zincblende indium nitride, under 3 GPa | GFN1-xTB (tight binding) | B$_{0}$ 91 GPa; vs experimental value: InN (wurtzite, P63mc) at ambient pressure: bulk modulus = 140 GPa (X-ray)
Pt4GeSi3 in Pm, -2.4% biaxial strain in the (100) plane | DFT (LDA) | average volume per atom 14.8 Å³ per atom
orthorhombic ordered Ge$_{0.9}$Sn$_{0.1}$ in Imm2 | PET-OMat-S (machine-learned potential) | B$_{0}$ 53 GPa
NiAs-type chromium monotelluride, (11$\bar{2}$0) biaxial strain, ε = -2.4% | DFT-PBEsol | lattice strain Δd/d$_{0}$ of the (11$\bar{2}$0) planes 1.330 %
monoclinic SrCuOS in Pm, -2% uniaxial strain parallel to [100] | DFT (LDA) | density of states N(E) averaged over approximately E$_{F}$ ± 0.2 eV 0.358 states/eV per atom | strain energy E$_{s}$ 0.915 meV/atom | uniaxial stress (+ tensile, − compressive) -0.827 GPa
orthorhombic CrCoBr$_{4}$ in Cmmm, under 4 GPa | DFT-PBEsol | net magnetization 0.17 μ_B/atom
tetragonal ordered Mg$_{0.2}$Zn$_{0.8}$O in I$\bar{4}$m2 | AM05 | average volume per atom 11.9 Å³ per atom
tetragonal indium monoselenide in I4/mcm, -3% uniaxial strain parallel to [001] | DFT-r2SCAN | strain energy E$_{s}$ 5.415 meV/atom | uniaxial stress (+ tensile, − compressive) -2.019 GPa
hexagonal InScBiI in P$\bar{6}$m2 | rev-vdW-DF2 | ΔH$_{f}$ -0.52 eV per atom
cubic ordered Sn$_{0.125}$Si$_{0.875}$ in P$\bar{4}$3m | DFT-PBE | ΔH$_{f}$ 0.08 eV per atom
Cu2TlS2 in I4/mmm | DFT-PBE | density of states N(E) averaged over approximately E$_{F}$ ± 0.2 eV 0.546 states/eV per atom
orthorhombic NbWMoSi$_{6}$ in Fmm2, (001) biaxial strain, ε = -0.8% | DFT-PBEsol | density of states N(E) averaged over approximately E$_{F}$ ± 0.2 eV 0.283 states/eV per atom | strain energy E$_{s}$ 3.180 meV/atom | ⟨σ$_{∥}$⟩ (tension positive) -4.614 GPa
Ca3SnI8 in P3m1, +0.5% biaxial strain in the (0001) plane | DFT (LDA) | strain energy E$_{s}$ 0.221 meV/atom | ⟨σ$_{∥}$⟩ (tension positive) 0.185 GPa
PbGe3 in P-4m2 | DFT (LDA) | B$_{0}$ 57 GPa
trigonal Al$_{2}$NP in P3m1 | DFT-PBEsol | single-crystal elastic constant C44 48.91 GPa
As2Se3, sheet, +2.4% uniaxial strain along a shortest lattice vector | HSE06+D3(BJ) | IP 5.51 eV